HSE06 hybrid DFT gives the (100) surface of Cu8In (space group I4/mmm) (7.8 Å film) (remark: doubtful) a near-Fermi-level density of states (DOS, window half-width ≈ 0.2 eV) of 0.225 states/eV per atom.